Computed values

DFT-PBEsol run on Mo9Ta2 (space group C2/m) finished: formation energy = -0.1 eV/atom
DFT-PBEsol run on Y4Co3Zn (space group Pmm2), -0.5% biaxial strain in the (010) plane finished: longest Y–X distance (X = first-shell neighbor) = 3.140 Å, lattice strain Δd/d0 of the (010) planes = 0.632 %
WC run on MoVCrN3 (space group P3m1) (remark: doubtful) finished: magnetization M = 0.2 μB per atom
RPA@r²SCAN run on BiInSe3 (space group R3m) finished: formation energy = -0.5 eV/atom